HfCl4 adsorbed on a full inhibitor layer of (dimethylamino)trimethylsilane (bound by SiMe3(NMe2) + H* → SiC3H9* + C2H7N; 3.4 per nm²), less one molecule per cell, on Si(100)-2×1 fully covered by H–Si–Si–OH dimers with the same orientation along the row (at a gas pressure of 10 Pa, in a 1.18 nm² simulation cell) was studied in transition-state theory on HSE06-D3(BJ)//r²SCAN+rVV10 (remark: not checked against measurements; with estimated vibrations), where its log10 of the equilibrium fractional coverage by the intact molecule, ignoring reactions (250 °C) equals -3.2. Within transition-state theory on optB88-vdW//r²SCAN+rVV10, the reaction [C3H7O]* + Hf(NMe2)4 → NMe2* + [C3H7O]Hf(NMe2)3 (Hf(NMe2)4 = tetrakis(dimethylamido)hafnium) at a full inhibitor layer of isopropanol (bound by iPrOH + OH* → C3H7O* + H2O; 5.0 per nm²) on amorphous HfO2 with 6.7 OH per 100 Å² of surface (at a gas pressure of 10 Pa, in a 1.19 nm² simulation cell) (remark: not checked against measurements; from a constrained structure, not a true saddle; one patch of a glass that a learned potential made; the top may be a constrained point on the way into the layer; with estimated vibrations) is found to have a Arrhenius activation energy of the reaction from the adsorbed state (250 °C) of 2.67 eV, a log10 of the rate constant of the reaction from the adsorbed state in s⁻¹ (250 °C) of -18.2, a log10 of the reverse rate constant in s⁻¹ (250 °C) of -5.2 and a log10 of the reaction probability per collision (250 °C) of -28.8. Within rev-vdW-DF2//r²SCAN+rVV10, the reaction Mo(NMe2)3* + H2 → MoH(NMe2)2* + HNMe2 on Cu2O(100) with 5.6 bridging OH per nm² (a model of copper's native oxide), carrying the product of O-H* + Mo(NMe2)4 → O-Mo(NMe2)3* + HNMe2 (1.43 nm² surface unit cell) (remark: not checked against measurements; its electronic state is in doubt) is found to have an activation barrier (from the adsorbed state) of 1.06 eV and a transition-state energy (relative to the separated reactants) of 1.03 eV. A full inhibitor layer of benzenethiol (bound by PhSH → C6H5S* + ½ H2) on bare Ru(0001) (1.57 nm² cell, 1.9 molecules per nm²) was studied in optB88-vdW//r²SCAN+rVV10 (remark: r2SCAN+rVV10 missed its lab check on layers' densities and losses), where its mean reaction energy per molecule equals -3.63 eV. The reaction [C4H11O3Si]* + Mo(CO)6 → [C4H11O3Si]Mo(CO)5* + CO at a full inhibitor layer of butyltrihydroxysilane (bound by Si(nBu)(OH)3 → SiC4H11O3* + ½ H2; 5.6 per nm²), less one molecule per cell, on bare TiN(100) (1.78 nm² cell) was studied in rev-vdW-DF2//r²SCAN+rVV10 (remark: not checked against measurements), where its reaction energy (from the separated reactants to the adsorbed products) equals 1.76 eV. Within transition-state theory on r²SCAN+rVV10, the reaction Ru(dmpd)* + H2 → RuH* + Hdmpd on amorphous WO3 with 4.1 OH per nm² (a model of tungsten's native oxide), carrying the product of O-H* + Ru(dmpd)2 → O-Ru(dmpd)* + Hdmpd (at a gas pressure of 10 Pa, in a 1.46 nm² simulation cell) (remark: not checked against measurements; a structure isn't fully relaxed; one patch of a glass that a learned potential made; the precursor's own reaction is doubtful; the product can fall back, so it assumes a further step that takes 1 s) is found to have a log10 of the net rate per site in s⁻¹, ignoring competing reactions (150 °C) of -7.9, a log10 of the net rate per site in s⁻¹, ignoring competing reactions (250 °C) of -8.5, a log10 of the net rate per site in s⁻¹, ignoring competing reactions (350 °C) of -8.9 and a log10 of the net rate per site in s⁻¹, ignoring competing reactions (450 °C) of -9.2. Within HSE06-D3(BJ)//r²SCAN+rVV10, the reaction Hf(NMe2)4 → Hf(NMe2)3* + NMe2* (Hf(NMe2)4 = tetrakis(dimethylamido)hafnium) at a full inhibitor layer of pyridine (bound by pyridine → C5H4N* + H*; 2.0 per nm²) on OH-terminated a-MoO3 (4.1 OH/nm²) as a model for molybdenum native oxide (1.46 nm² surface unit cell) (remark: not checked against measurements; a structure isn't fully relaxed; a surface atom is drawn up, over an unknown barrier; its electronic state is in doubt; one patch of a glass that a learned potential made) is found to have a reaction energy (from the separated reactants to the adsorbed products) of -1.21 eV. Within HSE06-D3(BJ)//r²SCAN+rVV10, the reaction O-H* + RuCp2 → O-Ru(C5H5)* + CpH (RuCp2 = bis(cyclopentadienyl)ruthenium) on α-cristobalite SiO2(101) with 4.9 single silanols per nm² (1.63 nm² cell) (remark: r2SCAN+rVV10 missed its lab check on barriers) is found to have an activation barrier (from the adsorbed state) of 2.08 eV and a transition-state energy (relative to the separated reactants) of 1.19 eV.